First-principles data

With r2SCAN, we obtain for Fe7Co4Ga (P-1) a volumetric mass density of 8.27 g/cm³, an energy above the lowest-energy combination of other phases of 53 meV atom⁻¹, an atomization energy per atom of 4.67 eV atom⁻¹ and a DOS at EF of 0.42 per eV per atom.
With r2SCAN, we obtain for CuMgSe3 (C2/c) a volumetric mass density of 4.71 g/cm³, an energy above the lowest-energy combination of other phases of 245 meV atom⁻¹, an atomization energy per atom of 3.07 eV atom⁻¹ and a DOS at EF of 0.17 per eV per atom.
With r2SCAN+U, we obtain for monoclinic manganese(III) arsenate (P21/c, #14) a volumetric mass density of 4.46 g/cm³ and an energy above the lowest-energy combination of other phases of -3 meV atom⁻¹.
With r2SCAN, we obtain for cubic platinum aluminum germanide (PtAlGe) (F-43m, #216) a volumetric mass density of 9.40 g/cm³, an energy above the lowest-energy combination of other phases of 55 meV atom⁻¹, an atomization energy per atom of 5.07 eV atom⁻¹ and a DOS at EF of 0.34 per eV per atom.
Calculations on trigonal Pt-In compound Pt2In3 (P-3m1, #164) with vdW-DF-cx yield a volumetric mass density of 12.23 g/cm³, an energy above the lowest-energy combination of other phases of -6 meV atom⁻¹ and a DOS at EF of 0.23 per eV per atom.
Calculations on triclinic lithium titanium vanadium oxide (Li5Ti2V3O10) (P-1, #2) with r2SCAN+U yield a volumetric mass density of 4.07 g/cm³ and an energy above the lowest-energy combination of other phases of 3 meV atom⁻¹.
With r2SCAN, we obtain for hexagonal Zr-In-Bi compound Zr10In3Bi3 (P-62m, #189) a volumetric mass density of 8.37 g/cm³, an energy above the lowest-energy combination of other phases of -18 meV atom⁻¹, an atomization energy per atom of 4.85 eV atom⁻¹ and a DOS at EF of 0.54 per eV per atom.
With r2SCAN, we obtain for La3Zn3Ge2SbO14 (P321) a volumetric mass density of 5.81 g/cm³, an energy above the lowest-energy combination of other phases of 3 meV atom⁻¹ and an atomization energy per atom of 5.30 eV atom⁻¹.
With r2SCAN, we obtain for monoclinic Ge5Te6 (C2/c, #15) a volumetric mass density of 5.34 g/cm³, an energy above the lowest-energy combination of other phases of 53 meV atom⁻¹ and an atomization energy per atom of 3.01 eV atom⁻¹.
Calculations on orthorhombic terbium cobalt germanide (Tb2Co3Ge5) (Ibam, #72) with r2SCAN yield a volumetric mass density of 8.84 g/cm³, an energy above the lowest-energy combination of other phases of -5 meV atom⁻¹ and a DOS at EF of 0.47 per eV per atom.
With r2SCAN+U, we obtain for CaLaFeWO6 (P1) a volumetric mass density of 6.84 g/cm³ and an energy above the lowest-energy combination of other phases of 51 meV atom⁻¹.
With r2SCAN, we obtain for orthorhombic tantalum carbide (Ta3C2) (Immm, #71) a volumetric mass density of 14.64 g/cm³, an energy above the lowest-energy combination of other phases of 54 meV atom⁻¹, an atomization energy per atom of 8.48 eV atom⁻¹ and a DOS at EF of 0.34 per eV per atom.
With r2SCAN+D4, we obtain for trigonal ordered Hf0.2Ti0.8Se2 (P-3m1, #164) a volumetric mass density of 5.58 g/cm³, an energy above the lowest-energy combination of other phases of 12 meV atom⁻¹ and a DOS at EF of 0.10 per eV per atom.
Calculations on tetragonal Mn-Co-Ga compound MnCo3Ga4 (P4/mmm, #123) with r2SCAN yield a volumetric mass density of 8.69 g/cm³, an energy above the lowest-energy combination of other phases of 41 meV atom⁻¹, an atomization energy per atom of 3.76 eV atom⁻¹ and a DOS at EF of 0.37 per eV per atom.
Experiment gives Sr2TiO4 (I4/mmm) a density of 4.7 g/cm³. Calculations on Ruddlesden-Popper Sr2TiO4 (I4/mmm) with r2SCAN+rVV10 yield a volumetric mass density of 5.06 g/cm³, an energy above the lowest-energy combination of other phases of -10 meV atom⁻¹ and an atomization energy per atom of 6.30 eV atom⁻¹.
Calculations on rhombohedral ordered Hf0.5Zr0.5N (R-3m, #166) with PBEsol yield a volumetric mass density of 10.65 g/cm³, an energy above the lowest-energy combination of other phases of 28 meV atom⁻¹ and a DOS at EF of 0.31 per eV per atom.